| crystal | symmetry | method | unit-cell parameter a [Å] | unit-cell edge length c [Å] | density ρ [g cm⁻³] | average distance from each atom to its closest neighbor [Å] | min. internuclear distance [Å] |
|---|---|---|---|---|---|---|---|
| SrRuPF | P4/nmm | DFT-r2SCAN | 4.030 | 8.607 | 5.669 | 2.395 | 2.326 |